Calculated properties

tetragonal ordered Hf0.5Zr0.5O2 in I4_1/a, No. 88
functional: PBE
energy per atom referenced to the Pc structure: 45.69 meV per atom

VNbO4 in I-4m2
functional: SCAN
remark: doubtful: it includes the strain energy of another functional's geometry
energy per atom referenced to the Pc structure: 37.58 meV per atom